## monoclinic PdSiSe3 (#12), uniaxial strain ε = +1% along [100]
rev-vdW-DF2 results
hole mass (harmonic mean over directions): 1.342 m_e
energy relative to the unstrained cell: 0.158 meV/atom
uniaxial stress, positive in tension: 0.238 GPa

## hexagonal Ti5BSn3 (#193)
SevenNet-0 (machine-learned potential) results
bulk modulus: 114 GPa

## monoclinic Mo5Re (#12)
r2SCAN+rVV10 results
density of states within about 0.2 eV of the Fermi level: 0.717 states/eV per atom

## WV2CrN4 (Cmmm)
LDA results
density of states within about 0.2 eV of the Fermi level: 0.875 states/eV per atom
spin polarisation near the Fermi level: 5.75 %
largest spin moment on one atom: 2.121 μB

## orthorhombic In2Te3 (#43), with the lattice vectors of Sb2Te3
PBEsol results
density of states within about 0.2 eV of the Fermi level: 0.291 states/eV per atom

## rhombohedral SrPtCl6 (#166)
PBEsol results
remark: doubtful: it includes the strain energy of another functional's geometry
energy of formation: -1.27 eV per atom

## orthorhombic Cs2UO4 (#65), uniaxial strain ε = +1% along [100]
SG4 results
energy relative to the unstrained cell: 0.104 meV/atom
uniaxial stress, positive in tension: 0.203 GPa

## hexagonal ordered BaCuP0.5As0.5 (#187), ε_biax = +3% in the (10-10) plane
rSCAN results
density of states within about 0.2 eV of the Fermi level: 0.136 states/eV per atom

## CoSb2O6 (P-31m)
PBEsol results
shear modulus (Hill average): 58.77 GPa
Young's modulus (Hill average): 155.4 GPa
elastic constant C11: 292.4 GPa
elastic constant C12: 159.5 GPa
elastic constant C13: 83.31 GPa
elastic constant C33: 165.0 GPa

## LaIrPb2 (Cmcm)
HSE06 results
remark: doubtful: it includes the strain energy of another functional's geometry
energy of formation: -0.44 eV per atom

## RhRu4Ni3 (P2/m)
MACE-MPA-0 (machine-learned potential) results
volume: 13.0 Å³ per atom

## trigonal MgBeZn4Se6 (#156)
SCAN+rVV10 results
mean electron mass: 0.15 electron masses

## NaCuCdS2 (P3m1), at 4.5 GPa
r2SCAN+rVV10 results
mean electron mass: 0.20 electron masses

## Rb3AlF6 (I4/mmm)
HSE06 results
mean electron mass: 0.53 electron masses

## triclinic BiSe2 (#2), P = 3 GPa
rVV10 results
longest distance from Bi to its first shell of neighbours: 3.325 Å
change in volume: -9.541 %

## orthorhombic V11Co (#71)
r2SCAN results
calculated band gap: 0.00 eV

## monoclinic PbMg2ZnSe4 (#6), with the lattice vectors of PbCd2ZnSe4
TASK results
calculated smallest direct gap: 3.121 eV

## IrNi2Si4 (R-3m)
r2SCAN results
density of states within about 0.2 eV of the Fermi level: 0.292 states/eV per atom
shear modulus (Hill average): 74.98 GPa
Young's modulus (Hill average): 197.1 GPa
elastic constant C11: 256.3 GPa
elastic constant C12: 170.7 GPa
elastic constant C13: 90.15 GPa

## orthorhombic SnPbS2 (#47)
r2SCAN results
energy of formation: -0.53 eV per atom

## rhombohedral BaGe7P12 (#148)
r2SCAN results
mean electron mass: 0.60 electron masses

## orthorhombic Ba5Bi4 (#64)
r2SCAN results
energy of formation: -1.18 eV per atom

## tetragonal RbKCdO2 (#107), (001) in-plane biaxial strain of +3%, no out-of-plane cell relaxation
PBEsol+D3(BJ) results
mean electron mass: 0.63 electron masses

## trigonal W2RuNi2Si4 (#156)
LDA results
energy of formation: -0.14 eV per atom

## rhombohedral ordered Mg0.8Hg0.2Te (#166)
r2SCAN results
volume: 26.9 Å³ per atom